Computed values

compound	space group	case	functional	remark	N(E) within ~0.4 eV of E_F [states/eV per atom]
ScGe2InTe5	P3m1, no. 156	-	rev-vdW-DF2	doubtful: the average over energy may be far from the value at the Fermi level itself, and can even change the other way	0.364
Pt5Ga3	Cmmm, no. 65	Si_Ga center (next to 2 Ga and 10 Pt), sublattice concentration 1/12	r2SCAN	-	0.298